Task: estimate the rev-vdW-DF2 result for Au2Ag2GaSn7 (space group P1) (far pair) (remark: doubtful: it includes the strain energy of another functional's geometry).
Answer: pairwise interaction energy ΔE_int (positive = repulsive) -0.033 eV

Q: What does TM give for Mg₃Pb₁₂Te₂S₁₀Se₃ (space group Cm) (middle pair) (remark: doubtful: it includes the strain energy of another functional's geometry)?
A: The pairwise interaction energy ΔE_int (positive = repulsive) is -0.047 eV.

Q: What does PET-OMat-S (machine-learned potential) give for Mg2Pb4Se5I (space group P2/m) (close pair) (remark: doubtful: the cells may differ in a second way, such as a distortion that only some of them made, so their differences needn't come from the stated change)?
A: The pairwise interaction energy ΔE_int (positive = repulsive) is 0.188 eV.

Q: What does GGA-PBEsol give for In6Ga2P2As5Te (space group P3m1) (far pair) (remark: doubtful)?
A: The pairwise interaction energy ΔE_int (positive = repulsive) is 0.278 eV.

Q: What does HSE06+D3(BJ) give for In3Si3PTe8 (space group C2/m) (far pair) (remark: doubtful: it includes the strain energy of another functional's geometry)?
A: The pairwise interaction energy ΔE_int (positive = repulsive) is -0.164 eV.

Task: estimate the r²SCAN+D4 result for Cd₆Hg₁₂Zn₃Te₁₉I₂ (space group P1) (long dopant–dopant distance) (remark: doubtful: it includes the strain energy of another functional's geometry).
Answer: pairwise interaction energy ΔE_int (positive = repulsive) 0.053 eV

Q: What does SevenNet-l3i5 (machine-learned potential) give for Ni₁₇Si (space group Amm2) (two solute atoms near each other)?
A: The pairwise interaction energy ΔE_int (positive = repulsive) is 0.180 eV.

Task: estimate the SevenNet-0 (machine-learned potential) result for Mg5CrSi6O18 (space group Ima2) (far pair).
Answer: pairwise interaction energy ΔE_int (positive = repulsive) 0.334 eV

Task: estimate the CHGNet 0.3.0 (machine-learned potential) result for Ti2Cu2Al11Ga (space group C2/m) (middle pair) (remark: doubtful: the cells may differ in a second way, such as a distortion that only some of them made, so their differences needn't come from the stated change).
Answer: pairwise interaction energy ΔE_int (positive = repulsive) -0.009 eV

Task: estimate the r²SCAN+SOC result for Li₁₀Ga₂SeS₇ (space group Pm) (long dopant–dopant distance) (remark: doubtful: it includes the strain energy of another functional's geometry).
Answer: pairwise interaction energy ΔE_int (positive = repulsive) -0.009 eV

Q: What does r²SCAN+D3(BJ)-ATM give for Ta₉MoNb₂C₆ (space group P3m1) (long dopant–dopant distance) (remark: doubtful: the reference from which the result counts may be unsound)?
A: The pairwise interaction energy ΔE_int (positive = repulsive) is 0.030 eV.

Task: estimate the r²SCAN result for Mg₈C₈GeN₁₅ (space group P1) (middle pair).
Answer: pairwise interaction energy ΔE_int (positive = repulsive) -2.472 eV

Task: estimate the HSEsol result for Rh₈Al₇Sb (space group Cmmm) (middle pair) (remark: doubtful: it includes the strain energy of another functional's geometry).
Answer: pairwise interaction energy ΔE_int (positive = repulsive) -0.899 eV

Q: What does GGA-PBEsol give for Ag2In9Pb (space group P1) (middle pair) (remark: doubtful: the k-mesh, or the interpolation on it, may be too coarse)?
A: The pairwise interaction energy ΔE_int (positive = repulsive) is -0.058 eV.

Task: estimate the HSE06+D3(BJ) result for CdIn₇Se₈ (space group P6̄m2) (two solute atoms near each other) (remark: doubtful: it includes the strain energy of another functional's geometry).
Answer: pairwise interaction energy ΔE_int (positive = repulsive) -0.910 eV

Q: What does r²SCAN give for Ti11PbAu4 (space group Immm) (close pair) (remark: doubtful)?
A: The pairwise interaction energy ΔE_int (positive = repulsive) is 0.234 eV.

Task: estimate the CHGNet 0.3.0 (machine-learned potential) result for ZnW₈N₉ (space group R3m) (two solute atoms near each other).
Answer: pairwise interaction energy ΔE_int (positive = repulsive) -0.146 eV

Q: What does OFR2 give for Hf10MoGe5 (space group Pm) (middle pair) (remark: doubtful: it includes the strain energy of another functional's geometry)?
A: The pairwise interaction energy ΔE_int (positive = repulsive) is 0.163 eV.

Task: estimate the GGA-PBEsol result for CdAg₅Al₁₀ (space group Imm2) (middle pair) (remark: doubtful: the cells may differ in a second way, such as a distortion that only some of them made, so their differences needn't come from the stated change).
Answer: pairwise interaction energy ΔE_int (positive = repulsive) -0.042 eV

Task: estimate the TM result for W9Mo2Si16 (space group C2) (middle pair) (remark: doubtful: it includes the strain energy of another functional's geometry).
Answer: pairwise interaction energy ΔE_int (positive = repulsive) -1.329 eV

Q: What does r²SCAN give for Pd₃Nb₆S₁₆Br₂ (space group P1) (long dopant–dopant distance) (remark: doubtful: it includes the strain energy of another functional's geometry)?
A: The pairwise interaction energy ΔE_int (positive = repulsive) is -0.196 eV.

Task: estimate the r²SCAN+rVV10 result for Ge₂MgSb₇Te₁₄ (space group Cm) (long dopant–dopant distance) (remark: doubtful: the reference from which the result counts may be unsound).
Answer: pairwise interaction energy ΔE_int (positive = repulsive) 0.071 eV

Task: estimate the PET-OMat-S (machine-learned potential) result for NaAl₁₁N₁₂ (space group P1) (middle pair) (remark: doubtful: the cell, or its vacuum, may be too small for this result).
Answer: pairwise interaction energy ΔE_int (positive = repulsive) 0.220 eV

Task: estimate the GGA-PBEsol result for Mg₂Zn₅CdSe₈ (space group P4̄2m) (middle pair).
Answer: pairwise interaction energy ΔE_int (positive = repulsive) -0.038 eV

Task: estimate the r²SCAN+D3(BJ) result for In₃Ga₂₁Te₁₀Br₂S₁₂ (space group P3) (two solute atoms near each other) (remark: doubtful: it includes the strain energy of another functional's geometry).
Answer: pairwise interaction energy ΔE_int (positive = repulsive) 0.185 eV

Task: estimate the PBEsol+D3(BJ) result for Li3Tl12S2F13 (space group P1) (close pair) (remark: doubtful: it includes the strain energy of another functional's geometry).
Answer: pairwise interaction energy ΔE_int (positive = repulsive) -2.672 eV

Q: What does rev-vdW-DF2 give for W₂Mo₂Si₆GeC₉ (space group Cm) (long dopant–dopant distance) (remark: doubtful: it includes the strain energy of another functional's geometry)?
A: The pairwise interaction energy ΔE_int (positive = repulsive) is -0.084 eV.

Task: estimate the PET-OMat-S (machine-learned potential) result for MnMo₅Ru₂C₄N₄ (space group P3̄m1) (long dopant–dopant distance) (remark: doubtful: the cells may differ in a second way, such as a distortion that only some of them made, so their differences needn't come from the stated change).
Answer: pairwise interaction energy ΔE_int (positive = repulsive) 0.277 eV

Q: What does HSE06 give for Mg₇InCu₂Ga₂ (space group P1) (middle pair) (remark: doubtful: it includes the strain energy of another functional's geometry)?
A: The pairwise interaction energy ΔE_int (positive = repulsive) is -0.028 eV.

Task: estimate the HSE06+D3(BJ) result for Sb12P2Se14Te7 (space group R3) (far pair) (remark: doubtful: it includes the strain energy of another functional's geometry).
Answer: pairwise interaction energy ΔE_int (positive = repulsive) 0.117 eV

Q: What does SevenNet-0 (machine-learned potential) give for Al₁₂GeP₇As₂Sb₂ (space group P1) (long dopant–dopant distance)?
A: The pairwise interaction energy ΔE_int (positive = repulsive) is -0.074 eV.

Q: What does HSE06 give for Zr₅TaCoGa₂ (space group Cm) (two solute atoms near each other) (remark: doubtful: it includes the strain energy of another functional's geometry)?
A: The pairwise interaction energy ΔE_int (positive = repulsive) is 0.285 eV.